Computed values

Crystal  Case  Theory  Remark  Reaction enthalpy ΔH at T = 298 K [eV]
the reaction Rh(CH2CHCHCH2)Cp(g) + 5/11 (CH3)3CNH2(g) → Rh(s) + 57/22 CH2CHCHCH2(g) + 5/11 HCN(g)  -  ωB97M-V with measured sublimation enthalpies  this method missed its lab check  1.29
reaction Ru(acac)2(CO)2(g) + 1/9 (CH3)3CNH2(g) → Ru(s) + Hacac(g) + 16/9 CH3CCH(g) + 2 CO2(g) + 1/9 HCN(g)  Hacac: acetylacetone (enol), acac: acetylacetonate  CCSD(T) with measured sublimation enthalpies  -  3.00
reaction MoO2Cl2(g) + 3/8 (CH3)2NNH2(g) → Mo(s) + 3/4 CO2(g) + 3/8 N2(g) + 2 HCl(g) + 1/2 H2O(g)  -  CCSD(T) with measured sublimation enthalpies  -  -0.26
reaction Ir(EtCp)(cod)(g) + 67/4 O2(g) → Ir(s) + 15 CO2(g) + 7 H2(g) + 7/2 H2O(g)  cod: 1,5-cyclooctadiene  ωB97M(2) with measured sublimation enthalpies  the same calculation in ωB97M-V missed its lab check  -69.40